Formula & Space group & System & lab value & Theory & Theoretical band gap Eg [eV] \\
\hline
CaCd2As2 & P-3m1, no. 164 & - & - & PW91 & 0.3 \\
zinc-blende ZnS & F-43m, no. 216 & under +2.25% shear between [001] and [110] & unstrained ZnS (sphalerite, F-43m): band gap 3.6 eV (at Γ) & GW (G₀W₀@PBE) & 3.3 \\